formula; space group; case; functional; remark; result
amorphous In-Zn-O with In:Zn = 1:2; -; "O atom (bonded to 2 In and 2 Zn; 2.79 Å from the defect) at an O vacancy with two H 4.3 Å away (charge 0; as two H on metals; the missing O was bonded to 4 In; the metals nearest to the vacant site are In at 2.2 Å, In at 2.7 Å, In at 2.7 Å, In at 2.9 Å and Zn at 3.0 Å)"; r2SCAN; "not checked against measurements; a learned potential made the glass; includes a lasting rearrangement of the glass; with the core hole its sign may differ"; "initial-state O 1s binding-energy shift (relative to its element's mean in the defect-free film) 0.22 eV; initial-state O 1s binding-energy shift (relative to the same atom without the defect) -0.02 eV"
amorphous In-Ga-Zn oxide (In:Ga:Zn = 2:3:1); -; "In atom (neighbours O at 2.02, 2.09, 2.10, 2.11 and 2.48 Å; nearest metal Ga at 3.13 Å; 5.6 Å from the defect) at an O vacancy holding one H (charge 0; as H on metal; the missing O was bonded to 1 In, 2 Ga and 1 Zn; nearest metals Ga at 1.9 Å, Zn at 2.1 Å, Ga at 2.5 Å, In at 2.7 Å and Ga at 3.3 Å)"; r2SCAN; "not checked against measurements; a learned potential made the glass; it may ionize in a larger cell; this method's Ga and In couplings were 30 to 70% too small in two measured radicals; the isotropic part lacks core polarization; this form is never the stable one in HSE06"; "isotropic ¹¹⁵In hyperfine coupling 214 MHz; principal ¹¹⁵In hyperfine value (smallest in size) 210 MHz; principal ¹¹⁵In hyperfine value (middle in size) 210 MHz; principal ¹¹⁵In hyperfine value (largest in size) 222 MHz"
Rh; Fm-3m, cubic; freestanding 3.08 nm (111) film, 14 atomic layers, with 8 H atoms/nm² adsorbed in an ordered layer on the top face, 300 K, current along [10-1]; r2SCAN; "not checked against measurements; magnetic here, unlike the bulk, perhaps spuriously; functionals differ widely on its moments"; "ballistic conductance per width (Fermi level shifted by -0.2 eV) 68.2 G₀/nm; ballistic conductance per width (Fermi level shifted by -0.1 eV) 67.3 G₀/nm; ballistic conductance per width (Fermi level shifted by +0.1 eV) 65.9 G₀/nm; ballistic conductance per width (Fermi level shifted by +0.2 eV) 65.6 G₀/nm"
gaseous Mo(acac)3; -; name: tris(acetylacetonato)molybdenum; ωB97M-V//ωB97X-D3(BJ); -; "Mo 4d share of the orbital emptied by vertical ionization 72 %; O 2p share of the orbital emptied by vertical ionization 18 %; C 2p share of the orbital emptied by vertical ionization 7 %; root-mean-square radius of the orbital emptied by vertical ionization 1.6 Å"
amorphous Ga-Zn-O with Ga:Zn = 5:1; -; O atom (neighbours Ga at 1.88 Å (which has 5 O), Ga at 1.88 Å (4 O), Ga at 1.97 Å (5 O)), defect-free, quenched sample 1, 1 eV broadening, energy scale calibrated to ZnO's measured peak; r2SCAN with a full core hole; "such values missed their lab check; a learned potential made the glass"; "onset of the O K-edge absorption (where the cross-section reaches 0.25 Mb) 532.94 eV; centroid of the O K-edge absorption (over 528 to 548 eV) 538.71 eV; peak energy of the O K-edge absorption (1st of 3 peaks) 534.6 eV; peak energy of the O K-edge absorption (2nd of 3 peaks) 536.7 eV; peak energy of the O K-edge absorption (3rd of 3 peaks) 541.8 eV"
the aqueous cleavage of the Si-O bond of Si(OH)2F-OSiH3 (a cluster model of SiO2) by F⁻; -; 1 further explicit water, etchant at 1 mol/L, associative path; LC-ωPBE-D3(BJ)/SMD//B3LYP-D4; "this method missed its lab check; with so few waters the separated reactants lie too high, so the etchant seems too reactive"; "Gibbs energy of the reactant complex relative to the separated reactants (25 °C) -21.2 kJ/mol; Gibbs energy of the first transition state relative to the separated reactants (Si-F forms, 25 °C) -0.7 kJ/mol; Gibbs energy of the intermediate relative to the separated reactants (adduct, 25 °C) -33.3 kJ/mol; Gibbs energy of the second transition state relative to the separated reactants (Si-O breaks and H transfer, 25 °C) 34.3 kJ/mol; Gibbs energy of the product complex relative to the separated reactants (25 °C) -22.1 kJ/mol"
amorphous In-Zn oxide (In:Zn = 2:1); -; "In atom (neighbours O at 2.06, 2.07, 2.18 and 2.23 Å; H at 1.83 Å; nearest metal Zn at 3.22 Å; 1.83 Å from the defect) at an O vacancy holding one H (charge -1; as H on metal; the missing O was bonded to 3 In; nearest metals In at 1.8 Å, In at 2.0 Å, In at 3.0 Å, In at 3.5 Å and Zn at 3.5 Å)"; r2SCAN; "such values missed their lab check, which had only other elements; a learned potential made the glass; it may ionize in a larger cell; metals trap two of the electrons, and in HSE06 such forms are almost never as stable as charge +1; includes a lasting rearrangement of the glass"; "quadrupole coupling C_Q of ¹¹⁵In -170 MHz; field-gradient asymmetry η 0.37"
a Ge vacancy near the interface of pseudomorphic Si0.5Ge0.5 on Si(001); -; 7.7 Å into the Si0.5Ge0.5 from interface 1, at a site bonded to 3 Ge + 1 Si, Fermi level at the VBM of Si0.5Ge0.5, against Ge; HSE06; "one site in one model; a nearby site is lower; a lower state of another sort isn't counted; not checked against measurements"; "formation energy (charge 0) 2.95 eV; formation energy (charge -1) 3.24 eV"